GGA-PBEsol gives Y2WMoSi2C (Cm) (+1% uniaxial strain along [001]) an average DOS within approximately ±0.2 eV of the Fermi level of 0.264 states/eV per atom, an energy relative to the unstrained structure of 0.828 meV atom⁻¹ and a uniaxial tensile stress (negative in compression) of 1.550 GPa.

MACE-MPA-0 (machine-learned potential) predicts that HgMn5 (Cmmm) has a heat of formation of 0.26 eV/atom.